DFT results

DFT (r2SCAN) run on alpha-tin monoxide, F_{O}-H_{i} complex, charge +2, C1 symmetry, local vibrational mode: the 2nd highest of 3, a bend or wag of H across its bond to O finished: fractional contribution of the defect's hydrogen atom to the kinetic energy of the mode = 0.98, tilt of the defect H atom's oscillation direction away from the c-axis = 81 °
DFT (r2SCAN) run on wurtzite GaN [P63mc], B on Ga's site next to Mn on Ga's site, charge -1, C1 symmetry, local vibrational mode: the 2nd highest of 7 (remark: may lie within the host's longitudinal optical band) finished: fractional contribution of the defect's boron atom to the kinetic energy of the mode = 0.28, squared amplitude of the normalised mass-weighted eigenvector on one N atom at a distance of 1.58 Å from the defect B = 0.18, squared amplitude of the normalised mass-weighted eigenvector on one N atom at a distance of 1.66 Å from the defect B = 0.13, fraction of the mode's kinetic energy on a nearby N atom = 0.08, squared amplitude of the normalised mass-weighted eigenvector on one N atom at a distance of 1.69 Å from the defect B = 0.05, squared amplitude of the normalised mass-weighted eigenvector on one N atom at a distance of 1.71 Å from the defect B = 0.05
DFT (r2SCAN) run on o-hafnium oxide [Pca21], La_{Hf}-H_{i} complex, charge -2, C1 symmetry, local vibrational mode: the 3rd highest of 3 finished: fractional contribution of the defect's hydrogen atom to the kinetic energy of the mode = 0.93, squared amplitude of the normalised mass-weighted eigenvector on one O atom at a distance of 2.21 Å from the defect H = 0.03
DFT (r2SCAN) run on hafnium silicate (HfSiO4) [I41/amd], B_{Si}-P_{Si} complex, charge 0, Cs symmetry, local vibrational mode: the 4th highest of 6, in a phonon gap finished: fractional contribution of the defect's boron atom to the kinetic energy of the mode = 0.69, fraction of the mode's kinetic energy on an O atom 1.51 Å from the defect's B (largest fraction among 4 such atoms) = 0.06, fraction of the mode's kinetic energy on an O atom 1.51 Å from the defect's B (2nd largest fraction among 4 such atoms) = 0.06, kinetic energy distribution (KED) fraction for the 3rd most contributing of 4 O atoms located 1.51 Å from the defect B = 0.03, mode kinetic energy fraction on the 4th largest contributor of the 4 O neighbours 1.51 Å from the defect's B = 0.03, tilt of the defect B atom's oscillation direction away from the c-axis = 89 °
DFT (r2SCAN) run on wurtzite zinc oxide [P63mc], Ag_{Zn}-Li_{i} complex, charge 0, Cs symmetry, local vibrational mode: the 3rd highest of 6, in a phonon gap finished: modal KE fraction (nearby O, higher value of 2) = 0.23, fractional contribution of the defect's lithium atom to the kinetic energy of the mode = 0.19, squared amplitude of the normalized mass-weighted eigenvector on a nearby O atom (smaller value of 2 such atoms) = 0.14, squared amplitude of the normalised mass-weighted eigenvector on one O atom at a distance of 1.82 Å from the defect Li = 0.04, squared amplitude of the normalised mass-weighted eigenvector on one O atom at a distance of 1.83 Å from the defect Li = 0.04, squared amplitude of the normalised mass-weighted eigenvector on one O atom at a distance of 1.97 Å from the defect Li = 0.04
DFT (r2SCAN) run on zinc blende indium phosphide [F-43m], Be_{In}-O_{P} complex, charge +2, Cs symmetry, local vibrational mode: the 6th highest of 8 found about its light atoms finished: fraction of the mode's kinetic energy on a P atom 1.60 Å from the defect's O atom = 0.35, squared amplitude of the normalised mass-weighted eigenvector on a P atom 2.16 Å from the defect Be, larger of 2 such values = 0.14, fraction of the mode's kinetic energy on a P atom 2.16 Å from the defect's Be atom (smaller fraction of 2 such atoms) = 0.13, fractional contribution of the defect's beryllium atom to the kinetic energy of the mode = 0.13, fractional contribution of the defect's oxygen atom to the kinetic energy of the mode = 0.07
DFT (r2SCAN) run on zinc blende gallium phosphide [F-43m], V_{P}-H_{i} complex, charge -1, Cs symmetry, local vibrational mode: the 3rd highest of 3, a bend or wag of H across its bond to Ga (remark: less sure, as it changed much with one k-point) finished: fractional contribution of the defect's hydrogen atom to the kinetic energy of the mode = 0.92, fraction of the mode's kinetic energy on a Ga atom 1.60 Å from the defect's H atom = 0.03, angle between ⟨111⟩ and the displacement of the defect H atom = 27 °
DFT (r2SCAN) run on alpha-alumina [R-3c], C_{O}-Ge_{Al} complex, charge 0, C1 symmetry, local vibrational mode: the only one finished: fractional contribution of the defect's carbon atom to the kinetic energy of the mode = 0.85, squared amplitude of the normalised mass-weighted eigenvector on one Al atom at a distance of 1.91 Å from the defect C = 0.04, fraction of the mode's kinetic energy on a Ge atom 1.83 Å from the defect's C atom = 0.04, tilt of the defect C atom's oscillation direction away from the c-axis = 55 °